Calculated properties

Compound & Case & Functional & Nearest-neighbour N_ads–Rh_surf distance [angstrom] & N–O bond length in the adsorbate [angstrom] \\
\hline
NO on CO-precovered Rh(111) (9.9 CO/nm²) & A = 1.01 nm² & rev-vdW-DF2 & 2.06 & 1.20 \\